When Al2AsPO8 (I-4, no. 82) is calculated with GGA-PBEsol (remark: doubtful: it includes the strain energy of another functional's geometry), the energy of mixing from AlAsO4 and AlPO4 in the I-4 structure is 1.583 meV/atom.
We ran PBE+D3 on Al4As3PO16 (I-4) and found that its energy of mixing from AlAsO4 and AlPO4 in the I-4 structure is 1.590 meV/atom.